DFT results

| compound | symmetry | case | functional | remark | result |
|---|---|---|---|---|---|
| gas-phase dissociative electron attachment e⁻ + Et2S2 → CH3CH2SS⁻ + C2H5 | - | parent molecule: diethyl disulfide | B2GP-PLYP-D3(BJ)//ωB97X-D3(BJ) | not checked against measurements | thermochemical threshold energy at 0 K 0.72 eV |
| amorphous mixed oxide of indium, gallium and zinc in the atomic proportions 1:3:2 | - | Ga atom (bonded to 4 O; 2.42 Å from the defect) at interstitial H (charge +1; as a hydroxyl; nearest metals Ga at 2.4 Å, In at 2.7 Å, In at 2.7 Å, Ga at 3.0 Å and Zn at 3.3 Å) | LAK on r2SCAN geometries | such values missed their lab check; a learned potential made the glass | quadrupole coupling C_Q of ⁷¹Ga -20.5 MHz |
| bare CoSi2(111), ending in a Si-Co-Si trilayer | - | surface Si atom (bonded to 3 Co and 3 Si, and to C of the adsorbate; 0.6 Å above the adsorbate-free surface's top heavy atom) beside intact adsorbed acetone, coverage 0.91 per nm² | r2SCAN+rVV10 | a bond of the surface opens | shortest bond length Si-Co 2.36 Å; longest bond length Si-Co 2.39 Å; shortest bond length Si-Si 2.38 Å; longest bond length Si-Si 2.46 Å; bond length Si-C (to the adsorbate) 1.95 Å |
| substitutional Ge on the Ga site in freestanding GaSe monolayer | - | - | r2SCAN+rVV10 | such values missed their lab check | transition level above valence band (+1/0) 1.55 eV; transition level below conduction band (+1/0) 1.04 eV; transition level relative to the vacuum level (+1/0) -4.53 eV; transition level above valence band (0/-1) 2.02 eV; transition level below conduction band (0/-1) 0.57 eV; transition level relative to the vacuum level (0/-1) -4.07 eV |
| CH2OH* fragmentation step giving CH2* + OH* on an Al3Sc(111) slab with an Al/Sc mixed termination | - | - | r2SCAN+rVV10//rev-vdW-DF2 | the same calculation in rev-vdW-DF2 missed its lab check | activation barrier from the adsorbed reactant 0.60 eV |
| dissociative electron attachment to gas-phase WF3Cl2 yielding WF3Cl⁻ + Cl | - | - | B2GP-PLYP-D3(BJ)//ωB97X-D3(BJ) | not checked against measurements | thermochemical threshold energy at 0 K 1.10 eV |
| bare Si(001)-2×1 | - | band of the symmetric stretch of H bonded to Ge and Si (one mode per cell) at the reacting site after the step Ge2H6(g) → Ge2H5* + H* (at neighbouring atoms of two dimers in one row (bare Si and bare Si)), in-plane cell area of 2.4 nm² | rev-vdW-DF2 | the product may have lower forms | harmonic wavenumber 906 cm-1 |
| a shorted capacitor of wurtzite Al0.75Sc0.25N (0001) between Zr(0001) electrodes | - | 8 cation planes thick, ordered alloy with zigzag chains of the rarer cation, hcp Zr strained to fit the film, single domain | TASK on r2SCAN+rVV10 geometries | not checked against measurements; an interface reacted | out-of-plane electric field in the film (negative if it opposes the polarization) 6.0 MV/cm |
| a-SiO2 surface, OH coverage 4.1 nm⁻² | - | etch step (*O)3Si(OH) + HCl(g) → (*O)2SiCl(OH) + *OH (HCl breaking the Si-O back bond), one Si at the site coordinated before the step to O at 1.60, 1.63, 1.64 and 1.64 Å, 1.45 nm² simulation cell | RPBE//r2SCAN+rVV10 | not checked against measurements; one patch of a glass that a learned potential made; one site of one small amorphous model; the surface is metastable, as it has a lower form | adsorption energy before reaction (negative if bound) -0.02 eV; reaction energy (from the separated reactants to the product) 0.12 eV; reaction energy (from the separated reactants to the product, at the best site found) -0.72 eV |
| 3C-SiC | F-43m | In on C's site, charge +2, 3 unpaired electrons, no free-carrier scattering, 1e20 defects/cm³ | r2SCAN + T-matrix and Boltzmann transport | this method missed its lab check on dopants that give free carriers; the defect's scattering is probably a little low; leaves out scattering by the defect's spin or reorientation; may not be converged in the phonon mesh | lattice thermal conductivity at 200 K 225 W/(m K); lattice thermal conductivity at 400 K 152 W/(m K); lattice thermal conductivity at 600 K 115 W/(m K) |
| gaseous P(SiH3)3⁻ | - | doublet, anion of: tris(silyl)phosphine | ωB97X-D3(BJ) | the ion is at best metastable | zero-point energy 2.038 eV |
| amorphous mixed oxide of indium, gallium and zinc in the atomic proportions 3:1:2 | - | O atom (bonded to 4 In; 2.58 Å from the defect) at an O vacancy (charge +2; the missing O was bonded to 4 In; nearest metals In at 2.0 Å, In at 2.3 Å, In at 2.4 Å, In at 2.4 Å and Ga at 3.3 Å) | LAK on r2SCAN geometries | such values missed their lab check; a learned potential made the glass; includes a lasting rearrangement of the glass | quadrupole coupling C_Q of ¹⁷O -2.67 MHz |
| monoclinic zirconia | - | sodium interstitial migration, path: the lowest for long-range travel within one plane, charge +1 | r2SCAN meta-GGA | a rival form or path lies close; not checked against measurements | lowest principal value of the saddle's elastic dipole less the ground state's orientation average (positive if it expands the crystal) -3.3 eV; middle principal value of the saddle's elastic dipole less the ground state's orientation average (positive if it expands the crystal) 12.3 eV; highest principal value of the saddle's elastic dipole less the ground state's orientation average (positive if it expands the crystal) 17.1 eV |
| Ga-Zn-O in the amorphous phase (Ga:Zn at. ratio 2:1) | - | O atom (bonded to 1 Ga and 2 Zn; 3.66 Å from the defect) at an O vacancy (charge 0; the missing O was bonded to 1 Ga and 2 Zn; nearest metals Zn at 1.3 Å, Ga at 1.8 Å, Zn at 2.8 Å, Ga at 3.0 Å and Zn at 3.1 Å) | r2SCAN meta-GGA | not checked against measurements; a learned potential made the glass; includes a lasting rearrangement of the glass; with the core hole its sign may differ | initial-state O 1s binding-energy shift (relative to its element's mean in the defect-free film) -0.11 eV; initial-state O 1s binding-energy shift (relative to the same atom without the defect) 0.09 eV |
| c-indium oxide | - | interstitial copper atom (Cu_{i}) | HSE06 hybrid DFT | a lower state may be missing; less sure for a partly filled d or f shell; the host's gap may be too narrow; this method missed its lab check | transition level above valence band (+2/+1) 1.37 eV; transition level below conduction band (+2/+1) 1.24 eV |
| reaction 1/4 Mo(s) + MoO2F2(g) → 3/4 MoO2(s) + 1/2 MoOF4(g) | - | - | RPBE//rev-vdW-DF2 | this method missed its lab check, putting depositions too far uphill | electronic reaction energy -0.26 eV; reaction free energy with each gas at 1 bar (200 °C) 0.34 eV; reaction free energy with each gas at 1 bar (300 °C) 0.46 eV; reaction free energy with each gas at 1 bar (400 °C) 0.58 eV |
| reaction Al(N(CH3)2)2(Cp)* → Al(N(CH3)2)(Cp)* + N(CH3)2* on Al-terminated γ-TiAl(110) | - | - | harmonic transition-state theory on r2SCAN+rVV10//rev-vdW-DF2 | the same calculation in rev-vdW-DF2 missed its lab check on barriers; the slab's lower magnetic state isn't used | log10 of the forward rate constant in s⁻¹ (200 °C) 8.8; log10 of the forward rate constant in s⁻¹ (300 °C) 9.5; log10 of the forward rate constant in s⁻¹ (400 °C) 10.1; log10 of the backward rate constant in s⁻¹ (300 °C, per site at unit coverages) 5.5; log10 of the reaction probability per collision from the gas (300 °C) 0.0 |
| gaseous Te(CF3) | - | name: (trifluoromethyl)tellurium | B2GP-PLYP-D3(BJ)//ωB97X-D3(BJ) | not checked against measurements | vertical ionization energy 9.37 eV; adiabatic ionization energy 9.20 eV; vertical electron affinity 2.46 eV; adiabatic electron affinity 2.57 eV; anion vertical detachment energy 2.68 eV |
| the gas-phase reaction TeMeF → TeMe + F | - | - | a collision-limit estimate on ωB97M-V//PBE0-D3(BJ) | not checked against measurements; spin-orbit coupling is treated only roughly | log10 of an upper bound on the high-pressure rate constant in s⁻¹ (200 °C) -22.1; log10 of an upper bound on the high-pressure rate constant in s⁻¹ (300 °C) -15.4; log10 of an upper bound on the high-pressure rate constant in s⁻¹ (400 °C) -10.7 |
| In-Zn-O in the amorphous phase (In:Zn at. ratio 1:3) | - | O atom (bonded to 4 Zn; 2.58 Å from the defect) at interstitial H (charge +1; as a hydroxyl; nearest metals Zn at 2.3 Å, Zn at 2.4 Å, Zn at 2.5 Å, Zn at 2.6 Å and Zn at 2.7 Å) | r2SCAN meta-GGA | not checked against measurements; a learned potential made the glass; without the cell's charged background, about 0.2 eV higher per unit of positive charge; with the core hole its sign may differ | initial-state O 1s binding-energy shift (relative to its element's mean in the defect-free film) -0.12 eV; initial-state O 1s binding-energy shift (relative to the same atom without the defect) 0.05 eV |
| the reaction SiCl2I* → SiCl2* + I* on Si-terminated C49-TiSi2(021) (axes a < c < b) | - | - | harmonic transition-state theory on optB88-vdW//rev-vdW-DF2 | the same calculation in rev-vdW-DF2 missed its lab check on barriers; the surface itself rearranges; a bond is so stretched that an adsorbate may be little more than its pieces | log10 of the forward rate constant in s⁻¹ (200 °C) 9.4; log10 of the forward rate constant in s⁻¹ (300 °C) 10.1; log10 of the forward rate constant in s⁻¹ (400 °C) 10.6 |
| ligand detachment from adsorbed Ir(cyclo[C(CH2)CHCHCHCH])(cod) to form Ir(cod)* and cyclo[C(CH2)CHCHCHCH]* on Ir(211) | - | cod: 1,5-cyclooctadiene | harmonic transition-state theory on optB88-vdW//rev-vdW-DF2 | the same calculation in rev-vdW-DF2 missed its lab check on barriers | log10 of the forward rate constant in s⁻¹ (200 °C) 9.7; log10 of the forward rate constant in s⁻¹ (300 °C) 10.3; log10 of the forward rate constant in s⁻¹ (400 °C) 10.8; log10 of the backward rate constant in s⁻¹ (300 °C, per site at unit coverages) -0.7 |
| Be + Rb system (two neutral atoms in free space) | - | lowest electronic state found, head-on collision, vs. center-of-mass energy | scalar-relativistic LDA | not checked against measurements | distance of closest approach (at 1000 eV) 0.3387 Å; distance of closest approach (at 3000 eV) 0.1982 Å |
| Mo(110) with one threefold-site O atom per two top-layer Mo atoms (2×1 periodicity) | - | Cl atom (bonded to Mo; one of 2 alike) of intact adsorbed MoO2Cl2, surface coverage 0.89 nm⁻² | r2SCAN+rVV10 | partly dissociated, with a bond stretched by over 18% | bond length Cl-Mo 2.27 Å; height above the adsorbate-free surface's top heavy atom 2.8 Å |
| Ga-Zn-O in the amorphous phase (Ga:Zn at. ratio 1:1) | - | Ga atom (with a share of the trapped electrons; neighbours O at 1.83, 1.90 and 1.95 Å; nearest metal Ga at 2.38 Å; 2.29 Å from the defect) at an O vacancy holding one H (charge -1; as H on metal; the missing O was bonded to 3 Ga; nearest metals Ga at 1.8 Å, Ga at 1.9 Å, Ga at 2.3 Å, Zn at 3.1 Å and Zn at 3.2 Å) | LAK on r2SCAN geometries | such values missed their lab check; a learned potential made the glass; metals trap two of the electrons, and in HSE06 such forms are almost never as stable as charge +1 | quadrupole coupling C_Q of ⁷¹Ga 29.9 MHz; field-gradient asymmetry η 0.45 |
| MoSi2 (molybdenum disilicide) | I4/mmm | (110) cleavage, C11b structure, cleaved between layers 2.26 Å apart, both surfaces terminated by Mo and Si | r2SCAN+rVV10 on r2SCAN geometries | not checked against measurements | relaxed work of separation (both faces together, in the 1×1 cell) 5.16 J/m²; rigid work of separation (both faces together, unrelaxed) 5.31 J/m²; peak traction (in rigid separation, estimated at r2SCAN's peak opening) 37.0 GPa |
| the gas-phase dissociative ionization e⁻ + RuCl3Br → RuCl3⁺ + Br + 2 e⁻ | - | - | PBE0-D3(BJ)//ωB97X-D3(BJ) | not checked against measurements; a ground state's spin is unsure | thermochemical threshold energy at 0 K 11.47 eV |
| Cu + Pd system (two neutral atoms in free space) | - | lowest potential curve found, separated-atom asymptote set to zero | scalar-relativistic r2SCAN | not checked against measurements | interaction energy (2.2 Å apart) -1.920 eV |
| c-boron nitride | - | boron-site arsenic (As_{B}), q = +1, S = 1/2, n_def = 1 × 10²⁰ cm⁻³, no scattering by free electrons or holes | HSE06 (partly with r2SCAN force constants) + T-matrix and Boltzmann transport | the same calculation in r2SCAN missed its lab check on dopants that give free carriers; the defect's scattering is probably a little low; leaves out scattering by the defect's spin or reorientation; from a small supercell, whose images affect the defect strongly | reduction of the lattice thermal conductivity at 300 K 64 %; added thermal resistivity at 300 K 1.9 m K/kW |
| hydroxylated wurtzite-structure ZnO(0001) with 5.6 bridging OH per nm², following replacement of 0.9 OH per nm² with F | - | reaction OH(surface) + 1/2 F2(g) → F(surface) + 1/2 O2(g) + 1/2 H2(g), surface area of 1.08 nm² per cell | r2SCAN+rVV10 | not checked against measurements; the polar slab has an unscreened field | mean reaction energy (from zero up to this coverage) -0.78 eV |
| the gas-phase abstraction Ir(MeCp)(chd) + O → Ir(cyclo[C(CH2)CHCHCHCH])(chd) + OH | - | chd: 1,3-cyclohexadiene | transition-state theory with Eckart tunneling on PBE0-D3(BJ)//ωB97X-D3(BJ) | not checked against measurements; a lower saddle may exist | log10 of the rate constant in cm³ molecule⁻¹ s⁻¹ (100 °C, high-pressure limit) -10.4; log10 of the rate constant in cm³ molecule⁻¹ s⁻¹ (200 °C, high-pressure limit) -10.8; log10 of the rate constant in cm³ molecule⁻¹ s⁻¹ (300 °C, high-pressure limit) -11.0; log10 of the rate constant in cm³ molecule⁻¹ s⁻¹ (400 °C, high-pressure limit) -11.2 |
| rearranged configuration of the OH-covered amorphous InGaZnO4 surface after exchange of 0.9 OH groups per nm² for Br | - | surface area of 1.16 nm² per cell | RPBE//r2SCAN+rVV10 | one patch of a glass that a learned potential made | shift of the vacuum level from the unmodified surface (against the potential deep in the slab) 0.50 eV |